Computed values

| Compound | Symmetry | Case | Theory | Result |
|---|---|---|---|---|
| In3NiAg4 | P2/m, no. 10 | - | DFT-r2SCAN | density of electronic states g(E) within roughly 0.2 eV on either side of the Fermi level 0.309 states/eV per atom |
| MoRe4Ta2 | C2/m, no. 12 | - | DFT (LDA) | density of electronic states g(E) within roughly 0.2 eV on either side of the Fermi level 0.743 states/eV per atom |
| ZrGe2S3Se3 | Cm, no. 8 | - | r2SCAN+D3(BJ) | density of electronic states g(E) within roughly 0.2 eV on either side of the Fermi level 0.184 states/eV per atom |
| SnRh | Pm-3m, no. 221 | - | DFT-PBEsol | density of electronic states g(E) within roughly 0.2 eV on either side of the Fermi level 0.862 states/eV per atom; mean magnitude of the group velocity on the Fermi surface 4.330 10⁵ m/s; relative energy vs. the P213 polymorph 146.6 meV per atom |
| SnHgCu2SeTe3 | Cm, no. 8 | - | N12 | density of electronic states g(E) within roughly 0.2 eV on either side of the Fermi level 0.075 states/eV per atom |
| Ag2F3 | P4/mmm | - | LDA (VWN) | density of electronic states g(E) within roughly 0.2 eV on either side of the Fermi level 0.413 states/eV per atom |
| Sn2TiZrSe2 | P4mm, no. 99 | - | DFT (LDA) | density of electronic states g(E) within roughly 0.2 eV on either side of the Fermi level 0.410 states/eV per atom |
| ScNi2Zn | P4/mmm | - | DFT-r2SCAN | density of electronic states g(E) within roughly 0.2 eV on either side of the Fermi level 0.430 states/eV per atom; mean magnitude of the group velocity on the Fermi surface 4.638 10⁵ m/s; G_H 47.73 GPa; Young's modulus (Voigt–Reuss–Hill average) 128.1 GPa; single-crystal elastic constant C11 162.6 GPa; single-crystal elastic constant C12 133.3 GPa |
| V2SiGe | Pmmm | on the lattice of Ti2SiGe | DFT-r2SCAN | density of electronic states g(E) within roughly 0.2 eV on either side of the Fermi level 0.836 states/eV per atom; mean magnitude of the group velocity on the Fermi surface 4.052 10⁵ m/s |
| Al2ZnMgIr4 | I4/mmm, no. 139 | - | DFT-r2SCAN | density of electronic states g(E) within roughly 0.2 eV on either side of the Fermi level 0.259 states/eV per atom |
| NbTaC2 | P3m1, no. 156 | fixed TaNbN2 cell | DFT-PBEsol | density of electronic states g(E) within roughly 0.2 eV on either side of the Fermi level 0.650 states/eV per atom |
| InAuO2 | R-3m, no. 166 | fixed AgInO2 cell | DFT (LDA) | density of electronic states g(E) within roughly 0.2 eV on either side of the Fermi level 0.159 states/eV per atom; mean magnitude of the group velocity on the Fermi surface 2.023 10⁵ m/s |